We ran PBE+D3(BJ) on HfPt2SeS4Te (Cm) and found that its HfPt2Se5Te–HfPt2S5Te mixing energy (Cm endmembers as reference) is -17.45 meV per atom. When Pt2HfSe3S2Te (No. 8) is calculated with r2SCAN+D3(BJ), the HfPt2Se5Te–HfPt2S5Te mixing energy (Cm endmembers as reference) is -6.443 meV per atom.